First-principles data

Crystal & Symmetry & System & Method & Remark & Result \\
\hline
4H-SiC & P6₃mc & Be_Si, 4H polytype, charge 0, C1 symmetry, atom: the defect's Be, with 4 C as neighbours & DFT (r2SCAN) & the ground state's spin is unsure & maximum eigenvalue of the atom's 3×3 on-site Hessian block (all other atoms frozen) 11.1 eV/Å²; on-site force constant along the intermediate principal axis (all other atoms fixed) 4.39 eV/Å²; minimum principal value of the onsite force-constant tensor Φ_ii (all other atoms clamped) 2.98 eV/Å² \\
bixbyite In₂O₃ & Ia3̄ & Ti_In-Oᵢ complex, charge +1, C1 symmetry, atom: the defect's O, with 1 O, 1 Ti and 1 In as neighbours & DFT (r2SCAN) & - & maximum eigenvalue of the atom's 3×3 on-site Hessian block (all other atoms frozen) 28.4 eV/Å²; on-site force constant along the intermediate principal axis (all other atoms fixed) 14.2 eV/Å²; minimum principal value of the onsite force-constant tensor Φ_ii (all other atoms clamped) 4.51 eV/Å² \\
zinc-blende SiGe & F-43m & P on Ge's site next to P on Si's site, an ordered alloy, charge +1, C3v symmetry, atom: the defect's P nearest to Si, with 3 Si and 1 P as neighbours & DFT (r2SCAN) & - & maximum eigenvalue of the atom's 3×3 on-site Hessian block (all other atoms frozen) 12.6 eV/Å²; on-site force constant along the intermediate principal axis (all other atoms fixed) 12.6 eV/Å²; minimum principal value of the onsite force-constant tensor Φ_ii (all other atoms clamped) 5.69 eV/Å² \\
zinc-blende GaAs & F4̄3m & V_As-Hᵢ complex, charge 0, Cs symmetry, atom: the defect's H, with 1 Ga as neighbours & DFT (r2SCAN) & the cell may be too small & maximum eigenvalue of the atom's 3×3 on-site Hessian block (all other atoms frozen) 11.8 eV/Å²; on-site force constant along the intermediate principal axis (all other atoms fixed) 1.02 eV/Å²; minimum principal value of the onsite force-constant tensor Φ_ii (all other atoms clamped) 0.88 eV/Å²; decrease in harmonic zero-point energy on replacing hydrogen with deuterium 50 meV \\
wurtzite AlN & P63mc & C on N's site next to a vacancy of N, charge +2, Cs symmetry, atom: the defect's C, with 4 Al as neighbours & DFT (r2SCAN) & - & maximum eigenvalue of the atom's 3×3 on-site Hessian block (all other atoms frozen) 30.3 eV/Å²; on-site force constant along the intermediate principal axis (all other atoms fixed) 22.0 eV/Å²; minimum principal value of the onsite force-constant tensor Φ_ii (all other atoms clamped) 19.0 eV/Å² \\
HfZrO₄ & Pc & C_O-C_O complex, polar orthorhombic phase, Hf and Zr in alternate (001) planes, charge +4, at a 4-fold site of O, C1 symmetry, atom: one of the defect's two C, with 1 C, 2 Zr, 2 Hf and 4 O as neighbours & DFT (r2SCAN) & the structure may be metastable in r2SCAN & maximum eigenvalue of the atom's 3×3 on-site Hessian block (all other atoms frozen) 53.2 eV/Å²; on-site force constant along the intermediate principal axis (all other atoms fixed) 25.1 eV/Å²; minimum principal value of the onsite force-constant tensor Φ_ii (all other atoms clamped) 9.70 eV/Å² \\
wurtzite ZnO & - & Mg_Zn-Si_Zn complex, charge +2, Cs symmetry, atom: the defect's Mg, with 4 O as neighbours & DFT (r2SCAN) & further local modes may be missing & maximum eigenvalue of the atom's 3×3 on-site Hessian block (all other atoms frozen) 15.1 eV/Å²; on-site force constant along the intermediate principal axis (all other atoms fixed) 14.1 eV/Å²; minimum principal value of the onsite force-constant tensor Φ_ii (all other atoms clamped) 10.4 eV/Å² \\
2H-WSe₂ & P6₃/mmc & Cl_Se-Cl_Se complex, 2H polytype, at the measured lattice, charge 0, D3h symmetry, atom: one of the defect's two Cl, with 3 W as neighbours & DFT (r2SCAN) & the structure may be metastable in r2SCAN & maximum eigenvalue of the atom's 3×3 on-site Hessian block (all other atoms frozen) 7.53 eV/Å²; on-site force constant along the intermediate principal axis (all other atoms fixed) 5.63 eV/Å²; minimum principal value of the onsite force-constant tensor Φ_ii (all other atoms clamped) 5.47 eV/Å² \\
hafnon (HfSiO₄) & - & P_Si-Ti_Hf complex, charge -2, C1 symmetry, atom: the defect's P, with 3 O and 1 Si as neighbours & DFT (r2SCAN) & - & maximum eigenvalue of the atom's 3×3 on-site Hessian block (all other atoms frozen) 53.4 eV/Å²; on-site force constant along the intermediate principal axis (all other atoms fixed) 48.4 eV/Å²; minimum principal value of the onsite force-constant tensor Φ_ii (all other atoms clamped) 37.3 eV/Å² \\
zinc-blende InP & - & Be_In-P_In complex, charge -1, Cs symmetry, atom: the defect's Be, with 4 P as neighbours & DFT (r2SCAN) & further local modes may be missing; the cell may be too small & maximum eigenvalue of the atom's 3×3 on-site Hessian block (all other atoms frozen) 6.33 eV/Å²; on-site force constant along the intermediate principal axis (all other atoms fixed) 5.98 eV/Å²; minimum principal value of the onsite force-constant tensor Φ_ii (all other atoms clamped) 5.90 eV/Å² \\
rhombohedral LaAlO3 & R-3c & Mg on Al's site next to interstitial H, charge -2, C1 symmetry, atom: the defect's H, with 2 La, 4 O and 1 Mg as neighbours & DFT (r2SCAN) & may depend on the cell's size and k-points & maximum eigenvalue of the atom's 3×3 on-site Hessian block (all other atoms frozen) 12.5 eV/Å²; on-site force constant along the intermediate principal axis (all other atoms fixed) 4.78 eV/Å²; minimum principal value of the onsite force-constant tensor Φ_ii (all other atoms clamped) 4.29 eV/Å²; decrease in harmonic zero-point energy on replacing hydrogen with deuterium 72 meV \\
A-type La₂O₃ & - & Al_La-V_O complex, charge -1, at a 4-fold site of O, C1 but nearly Cs symmetry, atom: the defect's Al, with 3 O as neighbours & DFT (r2SCAN) & - & maximum eigenvalue of the atom's 3×3 on-site Hessian block (all other atoms frozen) 16.8 eV/Å²; on-site force constant along the intermediate principal axis (all other atoms fixed) 13.6 eV/Å²; minimum principal value of the onsite force-constant tensor Φ_ii (all other atoms clamped) 11.8 eV/Å² \\
alpha-Ge & - & C_Ge-Hᵢ complex, at the measured lattice, charge 0, C3v symmetry, atom: the defect's C, with 1 H and 3 Ge as neighbours & DFT (r2SCAN) & - & maximum eigenvalue of the atom's 3×3 on-site Hessian block (all other atoms frozen) 32.6 eV/Å²; on-site force constant along the intermediate principal axis (all other atoms fixed) 13.8 eV/Å²; minimum principal value of the onsite force-constant tensor Φ_ii (all other atoms clamped) 13.8 eV/Å² \\
monoclinic HfO₂ & P2₁/c & Al_Hf-S_O complex, charge +3, at a 3-fold site of O, C1 symmetry, atom: the defect's S, with 2 O, 1 Al and 2 Hf as neighbours & DFT (r2SCAN) & - & maximum eigenvalue of the atom's 3×3 on-site Hessian block (all other atoms frozen) 39.5 eV/Å²; on-site force constant along the intermediate principal axis (all other atoms fixed) 30.9 eV/Å²; minimum principal value of the onsite force-constant tensor Φ_ii (all other atoms clamped) 18.9 eV/Å² \\
cubic Sc₂O₃ & - & Al_Sc-N_O complex, charge +4, C1 symmetry, atom: the defect's N, with 2 O and 1 Al as neighbours & DFT (r2SCAN) & - & maximum eigenvalue of the atom's 3×3 on-site Hessian block (all other atoms frozen) 54.8 eV/Å²; on-site force constant along the intermediate principal axis (all other atoms fixed) 37.5 eV/Å²; minimum principal value of the onsite force-constant tensor Φ_ii (all other atoms clamped) 4.73 eV/Å² \\
zinc-blende CdTe & F-43m & P on Te's site next to P on Te's site, charge +2, C1 symmetry, atom: the other of the defect's two P, with 1 P, 2 Cd and 1 Te as neighbours & DFT (r2SCAN) & - & maximum eigenvalue of the atom's 3×3 on-site Hessian block (all other atoms frozen) 13.0 eV/Å²; on-site force constant along the intermediate principal axis (all other atoms fixed) 8.78 eV/Å²; minimum principal value of the onsite force-constant tensor Φ_ii (all other atoms clamped) 6.12 eV/Å² \\
zinc-blende GaP & F4̄3m & Mg_Ga-Hᵢ complex, charge 0, Cs symmetry, atom: the defect's Mg, with 1 H and 3 P as neighbours & DFT (r2SCAN) & the cell may be too small & maximum eigenvalue of the atom's 3×3 on-site Hessian block (all other atoms frozen) 11.8 eV/Å²; on-site force constant along the intermediate principal axis (all other atoms fixed) 10.6 eV/Å²; minimum principal value of the onsite force-constant tensor Φ_ii (all other atoms clamped) 3.15 eV/Å² \\
β-Ga2O3 & C2/m & Mg on Ga's site next to N on O's site, charge +3, at a 6-fold site of Ga and a 3-fold site of O, C1 symmetry, atom: the defect's N, with 2 O and 1 Ga as neighbours & DFT (r2SCAN) & - & maximum eigenvalue of the atom's 3×3 on-site Hessian block (all other atoms frozen) 40.5 eV/Å²; on-site force constant along the intermediate principal axis (all other atoms fixed) 32.2 eV/Å²; minimum principal value of the onsite force-constant tensor Φ_ii (all other atoms clamped) 7.29 eV/Å² \\
2H-WS₂ & - & Mo_W-Hᵢ complex, 2H polytype, at the measured lattice, charge -1, Cs symmetry, atom: the defect's H, with 1 S as neighbours & DFT (r2SCAN) & - & maximum eigenvalue of the atom's 3×3 on-site Hessian block (all other atoms frozen) 10.6 eV/Å²; on-site force constant along the intermediate principal axis (all other atoms fixed) 2.50 eV/Å²; minimum principal value of the onsite force-constant tensor Φ_ii (all other atoms clamped) 1.91 eV/Å²; decrease in harmonic zero-point energy on replacing hydrogen with deuterium 58 meV \\
hexagonal GeO₂ & - & P_Ge-V_Ge complex, charge -1, C1 symmetry, atom: the defect's O, with 1 O and 1 Ge as neighbours & DFT (r2SCAN) & further local modes may be missing & maximum eigenvalue of the atom's 3×3 on-site Hessian block (all other atoms frozen) 27.6 eV/Å²; on-site force constant along the intermediate principal axis (all other atoms fixed) 17.6 eV/Å²; minimum principal value of the onsite force-constant tensor Φ_ii (all other atoms clamped) 1.91 eV/Å² \\
α-Al2O3 & R-3c & N on O's site next to Si on Al's site, charge +1, C1 symmetry, atom: the defect's Si, with 5 O and 1 N as neighbours & DFT (r2SCAN) & - & maximum eigenvalue of the atom's 3×3 on-site Hessian block (all other atoms frozen) 33.8 eV/Å²; on-site force constant along the intermediate principal axis (all other atoms fixed) 26.4 eV/Å²; minimum principal value of the onsite force-constant tensor Φ_ii (all other atoms clamped) 23.5 eV/Å² \\